Computed values

PBEsol run on Ca2FeO3 (space group No. 71) finished: magnetization M = 0.43 Bohr magnetons per atom
PBEsol run on Mg6NbV2Pb3 (space group No. 12), keeping the Mg6Ti2NbPb3 lattice finished: magnetization M = 0.39 Bohr magnetons per atom
PBEsol run on VAu5 (space group No. 38) finished: magnetization M = 0.30 Bohr magnetons per atom
PBEsol run on CaFe2Al3 (space group No. 123), [110], [001] shear strain component = +3.38% (remark: doubtful: it relaxed to a cell whose proportions differ from the given one's by over 8%) finished: magnetization M = 0.18 Bohr magnetons per atom
PBEsol run on CrRu2Ga (space group Fm-3m) finished: magnetization M = 0.29 Bohr magnetons per atom
rVV10 run on HfCo2Cu (space group No. 123) finished: magnetization M = 0.18 Bohr magnetons per atom
HISS run on VSTe (space group No. 156) finished: magnetization M = 0.48 Bohr magnetons per atom
r2SCAN run on FeC2N2Se2 (space group No. 12) (remark: not the ground state) finished: magnetization M = 0.57 Bohr magnetons per atom
r2SCAN run on MnGa (space group No. 63), [100], [010] shear strain component = +1.2% finished: magnetization M = 1.68 Bohr magnetons per atom
PBEsol run on Co4Al3Ge (space group Pmmm) finished: magnetization M = 0.17 Bohr magnetons per atom
r2SCAN run on BaNi3O4 (space group No. 65) finished: magnetization M = 0.25 Bohr magnetons per atom
LDA run on MnLi5 (space group No. 65), keeping the MnPt5 lattice finished: magnetization M = 0.60 Bohr magnetons per atom
PBEsol run on VSe (space group No. 194), (0001) plane strained biaxially by -2.4%, remaining dimensions unchanged (remark: not the ground state) finished: magnetization M = 0.85 Bohr magnetons per atom
PBEsol run on Sc6Co3InGa2 (space group No. 65) finished: magnetization M = 0.15 Bohr magnetons per atom
r2SCAN run on Co3PtN (space group No. 221) finished: magnetization M = 1.11 Bohr magnetons per atom
PBEsol run on Heusler Co2MnSb (space group No. 225) finished: magnetization M = 1.48 Bohr magnetons per atom
OFR2 run on HfMnAu4 (space group No. 12), [010], [100] shear strain component = +4.5% finished: magnetization M = 0.72 Bohr magnetons per atom
rVV10 run on FeF4 (space group No. 65) (remark: not the ground state) finished: magnetization M = 0.00 Bohr magnetons per atom
r2SCAN run on MnRhPtAu (space group Pmmm) finished: magnetization M = 0.00 Bohr magnetons per atom
r2SCAN run on Sc2ZrTiCu8 (space group I4/mmm), on the lattice of Sc2ZrTiAg8 finished: magnetization M = 0.11 Bohr magnetons per atom
PBEsol run on rhombohedral LaFeO3, uniaxial strain ∥ [0001]: -3% finished: magnetization M = 0.57 Bohr magnetons per atom; vs expt.: unstrained LaFeO3 (orthorhombic perovskite, Pnma): saturation moment per atom 0.0088 μB (single crystal, in a saturating field, weak ferromagnetic moment of canted antiferromagnet)
LDA run on CoAu3 (space group R-3m) finished: magnetization M = 0.43 Bohr magnetons per atom
mBJ run on LiCo2GaS4 (space group No. 121) finished: magnetization M = 0.00 Bohr magnetons per atom
PBEsol+U run on Cs2VMnF6 (space group No. 225), keeping the Rb2VMnF6 lattice finished: magnetization M = 0.20 Bohr magnetons per atom